Calculated properties

1. the gas-phase reaction Fe(Me-amd)3 → Fe(Me-amd)2 + Me-amd, Me-amd: N,N'-dimethylacetamidinato: PBE0-D3(BJ) (remark: a ground state's spin is unsure) shortest Fe-N distance to the leaving ligand in the reactant 2.086 Å, longest Fe-N distance to the leaving ligand in the reactant 2.092 Å, total Wiberg-Mayer bond order to the leaving ligand 0.67, Bader charge on the leaving ligand in the reactant -0.60 e, electronic dissociation energy to unrelaxed fragments 283 kJ/mol